r2SCAN predicts that Sc4AuCu3 (P4/mmm) (on the lattice of Sc4AuZn3) has a mean NN distance of 2.882 angstrom and a mean distance d$_{avg}$ of the 8 nearest atoms from the Cu site of 2.886 angstrom.
PET-OMAD-S (machine-learned potential) gives CaAg$_{5}$ (P6/mmm) an arithmetic mean of the Voigt and Reuss shear moduli of 31.15 GPa, an E$_{VRH}$ of 82.58 GPa, an elastic modulus C$_{11}$ of 115.9 GPa, an elastic modulus C$_{12}$ of 54.45 GPa, an elastic modulus C$_{13}$ of 56.43 GPa and an elastic modulus C$_{33}$ of 148.2 GPa.